Computed values

## 4H-SiC (space group P63mc), S on C's site next to a vacancy of C, 4H polytype, charge +1, spin 1/2, on the hexagonal site of C and the quasi-cubic site of C, about Cs symmetry, nucleus: Si with 2 C at 2.01 Å, 1 Si at 2.33 Å and 1 S at 2.44 Å, 2.66 Å from the atom with the most spin
PBEsol on HSE06 geometries results
remark: the isotropic part lacks core polarization
A_iso(²⁹Si): 23.8 MHz
²⁹Si dipolar hyperfine coupling T (A∥ = a_iso + 2T): -6.72 MHz